- adsorbed CHCHCHC on Pt(111): rev-vdW-DF2 (remark: this method missed its lab check) formation energy ΔEf with respect to gaseous CH4 and H2 4.12 eV
- SiIN(CH3)2 adsorbed on Si-terminated ZrSi2(021) (axes c < a < b): RPBE//rev-vdW-DF2 (remark: the same calculation in rev-vdW-DF2 missed its lab check) ΔE_form against gas-phase CH4, NH3, SiH4, HI and H2 1.01 eV
- Ir(cyclo[CCH2CH2CHCHCH2CH2CH])(EtCp) adsorbed on Ir(211): rev-vdW-DF2 (remark: this method missed its lab check) formation energy relative to Ir(s), CH4(g) and H2(g) 10.29 eV
- adsorbed CCCHCHCC on Mo(321): r2SCAN+rVV10//rev-vdW-DF2 (remark: the same calculation in rev-vdW-DF2 missed its lab check) formation energy ΔEf with respect to gaseous CH4 and H2 5.69 eV